conversion of surface-bound MoO2Cl2 and BH2 into surface-bound MoO2Cl and BH2Cl on Mo(321)
functional: harmonic transition-state theory on RPBE//rev-vdW-DF2
remark: only an estimate, as no saddle converged; further bonds break past the saddle
log10 of the forward rate constant in s⁻¹ at 200 °C, per site at unit coverages: -4.1
log10 of the forward rate constant in s⁻¹ at 300 °C, per site at unit coverages: -1.1
log10 of the forward rate constant in s⁻¹ at 400 °C, per site at unit coverages: 0.9
log10 of the reverse rate coefficient in s⁻¹ per surface site at 300 °C, for unit coverages of the reacting species: 5.8

amorphous InGaZnO4, O atom (neighbours Zn at 1.89 Å (which has 4 O), Zn at 1.90 Å (4 O), In at 2.08 Å (5 O); 3.85 Å from the defect) at an O vacancy holding one H (charge -1; as H on metal; the missing O was bonded to 3 In and 1 Ga; nearest metals Ga at 2.0 Å, Ga at 2.2 Å, In at 2.3 Å, In at 2.3 Å and In at 2.9 Å)
functional: LAK on r2SCAN geometries
remark: such values missed their lab check; a learned potential made the glass; metals trap two of the electrons, and in HSE06 such forms are almost never as stable as charge +1; includes a lasting rearrangement of the glass
¹⁷O quadrupole coupling C_Q (eQV_zz/h): 5.28 MHz
asymmetry parameter of the nuclear quadrupole interaction: 0.39